Computed values

| Crystal | Symmetry | System | Method | DOS within ~0.4 eV of E$_F$ [states/eV per atom] |
|---|---|---|---|---|
| PtBiTe | P2$_1$3 | W on the Bi site, dopant: W, 12.5% | r2SCAN+rVV10 | 0.460 |
| WSiC$_2$ | P6$_3$mc | N on the C site (4-fold site), 1 of 16 replaced | DFT (PBE) | 0.417 |